Calculated properties

theta-aluminum(III) oxide, (110) surface plane, 8.6 Å thick layer
functional: SevenNet-0 (machine-learned potential)
surface formation energy: 1.73 J/m2
experiment: Al2O3 (phase not stated): mean surface energy = 0.905 J/m² (polycrystal)

SrSnP (strontium tin phosphide) [P4/nmm], (100) surface plane, 6.5 Å thick layer
functional: r²SCAN
remark: doubtful: it includes the strain energy of another functional's geometry
surface formation energy: 0.73 J/m2

NiAl3 [R-3m], (11-20) surface, 5.7 Å film
functional: GGA-PBEsol
surface formation energy: 1.43 J/m2

Ta3V2C5 [Immm], (001) surface, 23.0 Å film
functional: PET-MAD-S 1.6 (machine-learned potential)
surface formation energy: 3.66 J/m2